First-principles data

Within r2SCAN+rVV10, the monoclinic SbTe5(111) surface (P2/m, monoclinic) is found to have an E_vac − E_F of 4.64 eV.

Within r²SCAN, the monoclinic Pt5B2(100) surface (C2/c, monoclinic) is found to have an E_vac − E_F of 5.46 eV.

Within r²SCAN, the tetragonal Sc2AlSi2(100) surface (P4/mbm, tetragonal) is found to have an E_vac − E_F of 4.26 eV.

the cubic SrRhP(110) surface (P2_13, cubic) was studied in r²SCAN, where its E_vac − E_F equals 2.39 eV.

the orthorhombic BaRhIn3Sn(012) surface (Pmma, orthorhombic) was studied in r²SCAN, where its E_vac − E_F equals 3.74 eV.

the monoclinic Cu4AuAl(110) surface (C2/m, monoclinic) was studied in r²SCAN, where its E_vac − E_F equals 4.47 eV.

A (0001) slab of trigonal PdTe2 (palladium ditelluride) (P-3m1, trigonal) was studied in r²SCAN, where its E_vac − E_F equals 4.83 eV.

Within DFT-LDA, a (021) slab of orthorhombic ScGe2 (scandium digermanide) (Cmcm, orthorhombic) is found to have an E_vac − E_F of 4.79 eV.

Within r²SCAN, the (131) surface of Sc3IrZn2 (Cmmm) is found to have an E_vac − E_F of 3.82 eV.

the tetragonal La4ThSbTe4(310) surface (I4/m, tetragonal) was studied in r2SCAN+rVV10, where its E_vac − E_F equals 3.12 eV.

The (111) surface of Zr2Si (I4/mcm) was studied in r2SCAN+rVV10, where its E_vac − E_F equals 3.74 eV.

the hexagonal Sc2AlB2(11-20) surface (P-6m2, hexagonal) was studied in r²SCAN, where its E_vac − E_F equals 2.97 eV.

Within r²SCAN, the (221) surface of Zr2MoSi2 (P4/mbm) is found to have an E_vac − E_F of 4.05 eV.

the orthorhombic Ta5V(100) surface (Cmmm, orthorhombic) was studied in r²SCAN, where its E_vac − E_F equals 4.74 eV.

the B2 YMg(210) surface was studied in r²SCAN, where its E_vac − E_F equals 3.29 eV.

Within r²SCAN, the orthorhombic Sc2GeP(101) surface (Cmcm, orthorhombic) is found to have an E_vac − E_F of 4.03 eV.

Within r²SCAN, the orthorhombic SrPdIn4(010) surface (Cmcm, orthorhombic) is found to have an E_vac − E_F of 4.03 eV.

Within r²SCAN, the tetragonal Sc2CoIn8(112) surface (P4/mmm, tetragonal) (spin-paired calculation) is found to have an E_vac − E_F of 4.10 eV.

Within r²SCAN, the orthorhombic LiMg3Ga3(111) surface (Cmcm, orthorhombic) is found to have an E_vac − E_F of 3.45 eV.

The (11-23) surface of NiTi3S6 (R-3) was studied in r²SCAN, where its E_vac − E_F equals 5.11 eV.

Within r2SCAN+rVV10, the rhombohedral CaY3In4(0001) surface (R-3m, rhombohedral) is found to have an E_vac − E_F of 2.87 eV.

Within r²SCAN, the monoclinic LaAu3Si2(311) surface (C2/m, monoclinic) is found to have an E_vac − E_F of 4.30 eV.

A (31-1) slab of monoclinic FeGe (iron germanide) (C2/m, monoclinic) was studied in r²SCAN, where its E_vac − E_F equals 4.38 eV.

Within r2SCAN+rVV10, the orthorhombic Ca3In4Sn(010) surface (Cmcm, orthorhombic) is found to have an E_vac − E_F of 3.26 eV.